{"formula": "SnLa₂Se₅(100) slab", "sg": "No. 55", "xc": "the study of adsorption in HSE06 (starting from r2SCAN+rVV10's structures)", "HSE06 adsorption energy of CO [eV]": -0.33}
{"formula": "ordered Mg₀.₈Hg₀.₂Se(112̄0) slab", "sg": "No. 156", "xc": "the study of adsorption in HSE06 (starting from r2SCAN+rVV10's structures)", "HSE06 adsorption energy of CO [eV]": -0.38}